{"compound": "non-crystalline SiO2 bearing 4.1 surface OH groups per nm²", "system": "reaction O-H* + SiI4 → O-SiI3* + HI (first ligand exchange), 1.45 nm² supercell", "method": "transition-state theory on r2SCAN+rVV10", "remark": "this method missed its lab check on barriers; one patch of a glass that a learned potential made", "log10 of the rate constant of crossing the barrier in s⁻¹ (from the adsorbed state, 300 °C)": 1.5, "log10 of the rate constant of crossing the barrier in s⁻¹ (from the adsorbed state, 400 °C)": 3.1}
{"compound": "bare GaN (10-10) substrate", "system": "F atom (bonded to Xe) of intact adsorbed XeF2, adsorbed at an areal density of 1.01/nm²", "method": "r2SCAN on r2SCAN+rVV10 geometries", "remark": "at best metastable, as a reacted form is lower; less sure, as electrons probably drifted into a level that the hole pulls down", "Bader charge of F (with the core hole, counting its charge) [e]": 0.01, "adsorbate's gain of Bader electrons with the core hole (which overstates the charge transfer)": 0.77}
{"compound": "non-crystalline In-Ga oxide of metal composition In:Ga = 1:5", "system": "O atom (bonded to 1 In and 2 Ga at 1.82 to 2.21 Å) (the 3rd highest in coupling of 3 such), defect-free quenched configuration #6", "method": "HSE06 on r2SCAN geometries", "remark": "such values missed their lab check; a learned potential made the glass", "quadrupole coupling C_Q of ¹⁷O [MHz]": 4.42}
{"compound": "elementary step Si2H6(ad) → SiH3SiH2(ad) + H(ad) on acac-modified Rh(211) (ligand density 1.7 nm⁻²)", "system": "1.78 nm² cell, acac: acetylacetonate", "method": "RPBE//rev-vdW-DF2", "remark": "it may split as it lands; only an estimate, as no saddle converged; the reactant is unbound in this method, so this means little", "activation barrier from the adsorbed reactant [eV]": 2.17}
{"compound": "periclase (magnesium monoxide)", "system": "vacancy–titanium defect pair (V_Mg–Ti_Mg), charge -2, spin 1, about C2v symmetry, nucleus: O with 6 Mg at 2.09 to 2.11 Å, 4.65 Å from the atom with the most spin, mean of 4 alike", "method": "HSE06", "isotropic ¹⁷O hyperfine coupling a [MHz]": -0.43, "axial ¹⁷O hyperfine coupling b (A∥ = a + 2b) [MHz]": -0.13, "quadrupole coupling eQVzz/h of ¹⁷O [MHz]": -0.09, "net spin on the atom (in its Voronoi cell) [electrons]": 0.001}
{"compound": "a-InGaZnO (In:Ga:Zn = 5:1:3) with one O atom replaced by Cl", "method": "HISS", "remark": "a learned potential made the glass; not checked against measurements; the sites that gave a value needn't be typical; some of the neutral vacancies are shallow in r2SCAN, and may ionise in a larger cell", "standard deviation over sites of the Fermi level, counted upwards from the conduction band minimum, at which the ion takes two electrons and parts into a neutral O vacancy and a distant ion (charge +1) [eV]": 0.47}
{"compound": "amorphous InGaZnO4 surface carrying 6.9 × 10¹⁴ OH/cm²", "system": "band of the skeletal bend at Si bonded to four O (mixed with the skeletal bend at O bonded to C and Si; rock of CH3 bonded to C; the higher in wavenumber of 2 such; one mode per cell) at the reacting site after the step O-H* + Si(OEt)4 → O-Si(OEt)3* + EtOH, cell area 1.2 nm²", "method": "r2SCAN+rVV10", "remark": "one small patch, and a learned potential made the glass; the product may have lower forms", "share of the named motion in the band [%]": 49}
{"compound": "reactant complex of the gas-phase abstraction Ir(acac)3 + OH → Ir(CH3C(O)CHC(CH2)O)(acac)2 + H2O", "system": "doublet; acac: acetylacetonate", "method": "ωB97M-V//ωB97X-D3(BJ)", "remark": "not checked against measurements", "enthalpy at 298 K relative to the separated reactants [kJ/mol]": -40.0}
{"compound": "dipalladium silicide", "space_group": "P-62m, no. 189", "system": "vacancy-mediated migration of ruthenium, replacing palladium, with a palladium-site vacancy as its partner", "method": "r2SCAN", "remark": "not checked against measurements", "solute-vacancy binding energy (positive if they attract) [eV]": 0.10}
{"compound": "monoclinic ZrO2", "space_group": "P21/c", "system": "F on O's site next to Nb on Zr's site, charge 0, spin 1, on the O site with 3 Zr at a mean 2.09 Å, about C1 symmetry, nucleus: O with 2 Zr at 2.04 to 2.07 Å and 1 Nb at 2.13 Å, 2.13 Å from the atom with the most spin", "method": "DD-PBE0 on HSE06 geometries", "isotropic ¹⁷O hyperfine coupling a [MHz]": 1.04, "axial ¹⁷O hyperfine coupling b (A∥ = a + 2b) [MHz]": -1.06, "quadrupole coupling eQVzz/h of ¹⁷O [MHz]": 0.70, "net spin on the atom (in its Voronoi cell) [electrons]": 0.036}
{"compound": "In2O3(111) (bixbyite, clean surface)", "system": "C atom (bonded to 3 H and N; 4.9 Å above the adsorbate-free surface's top heavy atom; one of 2 alike) of intact adsorbed Hf(NEtMe)4, adsorbed at an areal density of 0.56/nm²", "method": "PBEsol ΔSCF on r2SCAN+rVV10 geometries", "remark": "its lab check passed, but had no case like this", "core-level C 1s binding energy (from the vacuum level of the adsorbate-free surface, calibrated to one measured line) [eV]": 290.64}
{"compound": "bare TiN (100) substrate", "system": "N atom (in NH2; bonded to 2 H, and to Ti of the surface) of the adsorbed product of the step NH3 → NH2* + H* (NH3 dissociates at a bond to H), adsorbed at an areal density of 0.86/nm²", "method": "RPBE ΔSCF on r2SCAN+rVV10 geometries", "remark": "not checked against measurements; the program warned about the relaxation's electronic state; the product may have lower forms", "core-level N 1s binding-energy shift (relative to N bonded to 3 H in gaseous NH3, after adding the adsorbate-free surface's work function) [eV]": -5.56}
{"compound": "elementary step AlH(CH3)2* + RuCl4* → AlH(CH3)2Cl* + RuCl3* on Al/Ru-terminated RuAl(110)", "method": "optB88-vdW//rev-vdW-DF2", "remark": "the same calculation in rev-vdW-DF2 missed its lab check; close to its periodic image, so may depend on the cell's size; the barrier may be too low, as DFT didn't follow the whole path", "activation barrier from the separately adsorbed reactants [eV]": 0.87}
{"compound": "bulk crystalline Al2O3", "space_group": "R-3c", "system": "etch reaction 1/2 Al2O3(s) + 3 HCl(g) + 2 CH3CN(g) → AlCl3(CH3CN)2(g) + 1.5 H2O(g)", "method": "r2SCAN+rVV10", "overall reaction energy per atom removed [eV]": -0.21}
{"compound": "hexagonal GaN (P63mc) with Sn substituting for 6.25% of the N atoms (2.7×10²¹ cm⁻³)", "system": "regularly spaced neutral dopants, constrained to the pristine r2SCAN cell, no SO coupling", "method": "LAK on r2SCAN geometries", "remark": "not checked against measurements", "band velocity relative to the undoped band's (corrected for the array's band folding, valence band, at the level that one hole per dopant would reach)": 0.94, "spectral weight kept by the unfolded band (valence band, at the level that one hole per dopant would reach) [%]": 53, "share of the band on Sn (valence band, at the level that one hole per dopant would reach) [%]": 0.3, "share of the band on the replaced atom before doping (valence band, at the level that one hole per dopant would reach) [%]": 4.7}
{"compound": "a single Au adatom at a close-packed step of Pt(100)", "method": "PBEsol", "energy at the step's foot relative to the terrace [eV]": -0.114}